{"formula": "Li2O", "sg": "No. 136", "case": "(110) slab, slab thickness = 12.1 Å", "xc": "HISS", "ionization potential (IP) [eV]": 4.5}
{"formula": "Ta2WVS8", "sg": "Pmm2", "case": "P substituting for S (next to 1 Ta and 2 V), 1 in 16", "xc": "r²SCAN+D3(BJ)-ATM", "DOS near EF (about ±0.4 eV) [states/eV per atom]": 0.341, "near-EF spin polarization [%]": 12.31, "total spin magnetic moment of the cell [μB]": 2.991, "maximum spin magnetic moment on a single atom [μB]": 1.146}
{"formula": "Ti6C5", "case": "(110)-oriented film, ca. 9 Å thick, outermost titanium exchanged for hafnium", "xc": "DFT (r2SCAN)", "DOS near EF (about ±0.2 eV) [states/eV per atom]": 0.431}
{"formula": "VW4CN4", "sg": "No. 156", "case": "F dopant on a N site (F_N) (site 4 of 4), sublattice concentration 1/16", "xc": "DFT (PBEsol)", "DOS near EF (about ±0.4 eV) [states/eV per atom]": 0.364}